First-principles data

| Formula | Space group | Theory | Remark | Result |
|---|---|---|---|---|
| PtBa2Si3 | Fmmm, no. 69 | r2SCAN | metallic, and in good metals electrons carry most of the heat | bulk/shear modulus ratio 1.66; vl 4.46 km s⁻¹; shear-wave speed cs 2.58 km s⁻¹; average acoustic velocity 2.86 km s⁻¹; Debye temperature (ΘD) 289 K; minimum lattice thermal conductivity κ_min 0.62 W/(m·K) |
| PdRhLa2P2 | P-6m2, no. 187 | r2SCAN | - | imaginary part of the interband dielectric function at 0.5 eV 40; imaginary part of the interband dielectric function at 0.75 eV 24; imaginary part of the interband dielectric function at 1 eV 18; imaginary part of the interband dielectric function at 1.25 eV 16; imaginary part of the interband dielectric function at 1.5 eV 19; imaginary part of the interband dielectric function at 2 eV 11 |
| Zn2AgMg8 | Immm, no. 71 | r2SCAN | - | Mg–Zn nearest-neighbor distance 2.81 Å; Mg–Ag nearest-neighbor distance 2.88 Å; first-neighbor distance r(Mg–Mg) 2.97 Å |
| Bi2MnZr3Sc3 | P-62m, no. 189 | r2SCAN | - | formation energy from the elements -0.41 eV atom⁻¹ |
| PtIrSb4 | P21/c, no. 14 | r2SCAN | - | D(EF) 0.58 per eV per atom |
| In2PaNbO8 | Cmmm | r2SCAN | - | volume per atom 13.2 Å^3/atom |
| InRh2Y6 | Immm, no. 71 | r2SCAN | - | ⟨V_Bader⟩(Y) 21.3 Å3; ⟨V_Bader⟩(Rh) 32.2 Å3; ⟨V_Bader⟩(In) 44.3 Å3 |
| Zn2AuLaGe | Imm2, no. 44 | r2SCAN | - | volume-normalised absorption cross-section of a small spherical particle in water over 400–700 nm 15 μm²/μm³; volume-normalised absorption cross-section of a small spherical particle in water over 700–1350 nm 5.9 μm²/μm³ |
| PdFeCo2Se6 | R3, no. 146 | HSE06 | - | calculated band gap Eg 0.00 eV |
| In4AuIr | P4/mmm, no. 123 | r2SCAN | - | volume-normalised absorption cross-section of a small spherical particle in water over 400–700 nm 20 μm²/μm³; volume-normalised absorption cross-section of a small spherical particle in water over 700–1350 nm 3.7 μm²/μm³ |
| ordered LaRh2In0.5Ga1.5 | P-4m2, no. 115 | r2SCAN | - | 450 nm reflectance 53 %; 550 nm reflectance 56 %; 633 nm reflectance 54 %; 650 nm reflectance 53 % |
| Gd2SiAt2 | P-3m1 | r2SCAN+rVV10 shifted to the HSE06 gap | - | calculated offset of the absorption onset above the band gap 0.33 eV; absorption threshold for vertical transitions at α = 10 μm⁻¹ 0.79 eV; direct optical absorption coefficient α at λ = 589 nm 24 per μm; η_max of an ideal 0.5 μm thick solar cell (direct transitions only) 8.3 % |